Simulation summary

We ran transition-state theory on ωB97M-V//PBE0-D3(BJ) on the gas-phase reaction Mg(Me-amd)2 + H2O → Mg(OH)(Me-amd) + HMe-amd (Me-amd: N,N'-dimethylacetamidinato) (remark: not checked against measurements; the saddle lies below the separated products; the reactants first form a complex; the barrier from the reactants' complex may be much higher) and found that its log10(k′/s⁻¹), with k′ the pseudo-first-order rate constant at 100 Pa co-reactant and 200 °C is 4.7, its log10(k′/s⁻¹), with k′ the pseudo-first-order rate constant at 100 Pa co-reactant and 300 °C is 5.7 and its log10(k′/s⁻¹), with k′ the pseudo-first-order rate constant at 100 Pa co-reactant and 400 °C is 5.7.